Simulation summary

With r2SCAN, we obtain for PtO(PO4) (C2/c, monoclinic) a reflectivity at 450 nm of 23 %, a reflectivity at 550 nm of 16 %, a reflectivity at 633 nm of 12 % and a reflectivity at 650 nm of 12 %.